Computed values

## WTaMoNi$_{5}$ (Cm)
hybrid DFT (HSE06) results
theoretical energy band gap: 0.00 eV

## Ba2Pt4In3Ga (P-4m2)
TM results
average volume per atom: 23.2 Å^3/atom

## ZrPt$_{2}$In (Fm-3m)
DFT (r2SCAN) results
density of electronic states g(E) within roughly 0.4 eV on either side of the Fermi level: 0.534 states/eV per atom

## Ru$_{3}$Pt$_{2}$NiAl$_{2}$ (P4/mmm), +1.8% shear strain between [001] and [110]
DFT (r2SCAN) results
density of electronic states g(E) within roughly 0.2 eV on either side of the Fermi level: 0.921 states/eV per atom
E$_{strain}$: 2.338 meV per atom
tangential stress: 3.103 GPa

## TaFe$_{2}$ (Fd-3m)
PET-OMat-S (machine-learned potential) results
remark: without LO-TO splitting
top zone-centre optical mode: 363 cm-1

## ordered ZnS$_{0.25}$Te$_{0.75}$ (R3m)
B3LYP results
theoretical energy band gap: 1.73 eV

## Ba4Hg2AsP3 (P1), P1 order with 44% unlike pairs
hybrid DFT (HSE06) results
calculated density: 5.975 g/cm^3
mean NN distance: 2.886 angstrom
a-axis length: 9.010 angstrom
lattice constant b: 8.928 angstrom
lattice parameter c: 9.168 angstrom

## Sn4Se5S3 (Pm)
vdW-DF2 results
lowest ω$_{opt}$(Γ) (< 0 if imaginary): 19.13 cm-1

## layered perovskite Sr2RuO4 (I4/mmm), at 10 GPa
DFT (r2SCAN) results
a-axis length: 3.787 angstrom
lattice parameter c: 12.54 angstrom
calculated density: 6.284 g/cm^3
mean NN distance: 2.074 angstrom
shortest O–neighbor distance in the first coordination shell: 1.894 angstrom
first-shell O bond distance (max.): 2.054 angstrom
lab value: Sr2RuO4 (K2NiF4 type, I4/mmm) at ambient pressure: a = 3.87, c = 12.74 Å, density = 5.911 g/cm³

## Mo$_{3}$VSe$_{4}$Te$_{4}$ (Pm), -3% uniaxial strain along [010]
r²SCAN+rVV10 results
first-shell Te bond distance (max.): 2.737 angstrom
strain averaged over the two transverse directions: 0.759 %

## SnSi$_{6}$C$_{3}$Ge$_{4}$ (Cm), +1.5% uniaxial strain along [100]
DFT (LDA) results
density of electronic states g(E) within roughly 0.4 eV on either side of the Fermi level: 0.190 states/eV per atom

## K$_{2}$SrMnV$_{2}$O$_{8}$ (P-3m1)
PET-OMat-S (machine-learned potential) results
isotropic shear modulus μ (Hill approximation): 27.54 GPa
Hill-averaged Young's modulus: 71.93 GPa
c$_{11}$: 102.6 GPa
c$_{12}$: 51.84 GPa
c$_{13}$: 27.37 GPa
c$_{33}$: 137.8 GPa

## Bi2InO4F (C2/m), +1.6% biaxial strain in the (001) plane
DFT (r2SCAN) results
a-axis length: 10.81 angstrom
lattice constant b: 3.481 angstrom
lattice parameter c: 6.781 angstrom
calculated density: 8.896 g/cm^3
mean NN distance: 2.280 angstrom
shortest O–neighbor distance in the first coordination shell: 2.198 angstrom

## ordered AlP$_{0.875}$As$_{0.125}$ (Fmm2)
BLYP results
m$_{h}$* (harmonic average over directions): 0.357 m₀

## Sr4AuZn3 (Pmm2), -1% biaxial strain in the (001) plane
DFT (r2SCAN) results
first-shell Au bond distance (max.): 2.686 angstrom
strain perpendicular to the (001) plane: 1.306 %

## In2SnGeGa2Se6 (Amm2), +1.5% biaxial strain in the (001) plane
DFT (r2SCAN) results
first-shell In bond distance (max.): 3.029 angstrom
strain perpendicular to the (001) plane: -2.025 %

## Mn4CdGaC2 (P-6m2)
PBEsol+DMFT results
largest lasting magnetic moment of any d shell in the paramagnetic regime: 1.997 μB
largest instantaneous d-shell magnetic moment: 2.648 μB

## Nb$_{3}$Ir$_{2}$PdZnIn$_{2}$ (Amm2)
MACE-MPA-0 (machine-learned potential) results
remark: without LO-TO splitting
top zone-centre optical mode: 212 cm-1

## TlRuCrO$_{6}$ (P312)
SOGGA results
remark: doubtful
net magnetic moment μ: 0.09 μ_B/atom

## Ga$_{2}$Al$_{3}$AsSb$_{4}$ (Cm), +2% uniaxial strain along [010]
hybrid DFT (HSE06) results
theoretical direct band gap: 1.048 eV
E$_{strain}$: 3.369 meV per atom
axial stress under uniaxial loading (tensile positive): 1.754 GPa

## Li$_{8}$SnPbO$_{8}$ (Amm2)
MS0 results
m$_{h}$* (harmonic average over directions): 2.220 m₀

## MnCo$_{5}$P (P4/mmm)
MACE-MPA-0 (machine-learned potential) results
lowest ω$_{opt}$(Γ) (< 0 if imaginary): 146.8 cm-1

## WTaMoCo5 (Cm)
DFT (r2SCAN) results
lowest ω$_{opt}$(Γ) (< 0 if imaginary): 78.27 cm-1

## CoPd2PtS6 (R-3)
hybrid DFT (HSE06) results
density of electronic states g(E) within roughly 0.2 eV on either side of the Fermi level: 0.336 states/eV per atom

## FeSnNi$_{6}$ (P4/mmm)
SOGGA results
remark: doubtful: it includes the strain energy of another functional's geometry
formation energy: -0.15 eV per atom

## Zn$_{3}$S$_{2}$Se (P-4m2)
PBEsol0 results
theoretical energy band gap: 3.39 eV

## HfTiV$_{2}$N$_{4}$ (Pmm2), -1.6% uniaxial strain along [001]
GFN1-xTB (tight binding) results
average volume per atom: 8.6 Å^3/atom

## Ba$_{2}$Sr$_{2}$Se$_{3}$Te (Pmmm), +2% biaxial strain in the (001) plane, other dimensions held
SevenNet-0 (machine-learned potential) results
E$_{strain}$: 7.553 meV per atom
average in-plane stress (tensile positive): 1.595 GPa

## Mn$_{2}$V$_{2}$Cr$_{3}$Ru (Pmmm)
rMS-RPBEl results
remark: doubtful
formation energy: -0.12 eV per atom

## LiGe$_{2}$As$_{3}$ (Imm2)
DFT (r2SCAN) results
formation energy: -0.20 eV per atom

## TiMnO4 (P21/c), +2% biaxial strain in the (001) plane, other dimensions held
hybrid DFT (HSE06) results
theoretical energy band gap: 1.92 eV

## Li$_{2}$MgCdN$_{2}$ (R3m), on the lattice of Li2MgZnN2
HSEsol results
theoretical energy band gap: 2.03 eV